Computed values

We ran transition-state theory on HSE06-D3(BJ)//r2SCAN+rVV10 on the reaction C6H4N3* + H2 → benzotriazole + H* at a full inhibitor layer of benzotriazole (bound by benzotriazole + OH* → C6H4N3* + H2O; 2.1 per nm²) on amorphous SiO2 with 4.1 OH/nm² (1.45 nm² supercell, gas pressure 10 Pa) (remark: r2SCAN+rVV10 missed its lab check on layers' densities and losses; one patch of a glass that a learned potential made; the slab has a lower form) and found that its log10 of the net rate per site in s⁻¹ at 150 °C, for this reaction in the absence of competing ones is -15.9, its log10 of the net rate per site in s⁻¹ at 250 °C, for this reaction in the absence of competing ones is -12.4, its log10 of the net rate per site in s⁻¹ at 350 °C, for this reaction in the absence of competing ones is -10.0 and its log10 of the net rate per site in s⁻¹ at 450 °C, for this reaction in the absence of competing ones is -8.3.